Computed values

r²SCAN+U gives AgAuF6Ni [P-31c] a rms displacement at 298 K (F, c) of 0.155 Å and a rms displacement at 298 K (F, perpendicular to c) of 0.138 Å.
r²SCAN+rVV10 predicts that Ca3Sb2 [P-3m1] has a rms displacement at 298 K (Ca, c) of 0.163 Å, a rms displacement at 298 K (Ca, perpendicular to c) of 0.124 Å, a rms displacement at 298 K (Sb, c) of 0.147 Å and a rms displacement at 298 K (Sb, perpendicular to c) of 0.111 Å.